DFT results

Q: What does PBE+D3(BJ) give for S substituting for Cl in Ti2N2ClBr (R3m) (1 in 4)?
A: The substitution energy E_sub is 2.17 eV.

Task: estimate the PBE result for Mg substituting for Si (site 6 of 8) in SnSi2 (P3m1) (1 in 32) (remark: doubtful: it includes the strain energy of another functional's geometry).
Answer: substitution energy E_sub 0.88 eV

Q: What does PBE give for an Al atom occupying a Fe lattice site (Al_Fe) (3-fold site) in ScBiFe₂O₆ (R3, No. 146) (1 in every 8 substituted) (remark: doubtful)?
A: The substitution energy E_sub is -3.96 eV.

Q: What does LAK give for C substituting for N in δ-WN (P-6m2) (1 in 18) (remark: doubtful: it includes the strain energy of another functional's geometry)?
A: The substitution energy E_sub is -0.64 eV.

Task: estimate the PBEsol+D3(BJ) result for a Sb atom occupying a Pb lattice site (Sb_Pb) in 2H-PbI₂ (P3̄m1, No. 164) ((0001)-oriented, in-plane biaxial strain of -0.75%, 1 of 9 sites doped) (remark: doubtful: it includes the strain energy of another functional's geometry).
Answer: substitution energy E_sub 2.22 eV

Q: What does r2SCAN give for Si substituting for Ga (site 1 of 2) in InGa2AlO6 (Cm) (1 in 6) (remark: doubtful: it includes the strain energy of another functional's geometry)?
A: The substitution energy E_sub is -0.56 eV.

Task: estimate the r2SCAN+rVV10 result for a Co atom occupying a Ni lattice site (Co_Ni) (site 5 of 8) in ordered Ni₂Ge₀.₂₅Si₀.₇₅ (Pm, No. 6) (1 in every 16 substituted) (remark: doubtful: it includes the strain energy of another functional's geometry).
Answer: substitution energy E_sub 0.28 eV

Q: What does r2SCAN+D3(BJ)-ATM give for a W atom occupying a Mo lattice site (W_Mo) in Sr₂ZnMoO₆ (I4/m, No. 87) (1 in every 4 substituted)?
A: The substitution energy E_sub is -1.18 eV.